First-principles data

an unsupported (101) nanosheet comprising 8 cationic layers of orthorhombic Pca21-HfO2 (polar axis c, with 4 H2O taken up on each face and 1 × (H⁺ taken off on the positive face and H⁺ added on the negative face) per 36 Å² cell) was studied in PBEsol on r2SCAN+rVV10 geometries (remark: not checked against measurements; the bare film is only metastable), where its E_ads(H2O) per cell vs. the bare slab (negative = favourable) equals -11.530 eV.
a free-standing (010) film of 6 cation layers cut from polar orthorhombic (Pca21) Hf0.5Zr0.5O2 (polar axis c, Hf and Zr in alternate planes, with 2 × (O replaced by NH) on each face per 27 Å² cell) was studied in r2SCAN+rVV10 (remark: not checked against measurements; the bare film is only metastable), where its energy of reaction of the bare film with NH3 to release H2O, per O replaced by NH (exothermic if negative) equals 0.906 eV.
Within HSE06 on r2SCAN+rVV10 geometries, a free-standing (010) film of 6 cation layers cut from polar orthorhombic (Pca21) ZrO2 (polar axis c, with 1 × (O replaced by NH) on each face per 27 Å² cell) (remark: not checked against measurements; the bare film is only metastable) is found to have an energy of reaction of the bare film with NH3 to release H2O, per O replaced by NH (exothermic if negative) of 1.183 eV.
Within r2SCAN on r2SCAN+rVV10 geometries, a free-standing wurtzite (P6_3mc) AlN(0001) slab with 6 cation layers (2×2 cell, with 3 × (F⁻ added on the positive face and H⁺ added on the negative face) per 33 Å² cell) (remark: not checked against measurements; the bare film is only metastable) is found to have an adsorption energy ΔE_ads of HF on the bare slab, normalized per pair of surface charges added (negative if stabilizing) of -5.457 eV.